DFT results

[AM05] CuInSO (C2/m, no. 12) (remark: doubtful): hole mass (harmonic mean over directions) = 0.938 m_e
[r2SCAN] NaHf2N3 (P-3m1, no. 164), +1% biaxial strain parallel to (0001): energy relative to the unstrained cell = 3.828 meV/atom, mean in-plane stress, positive in tension = 4.792 GPa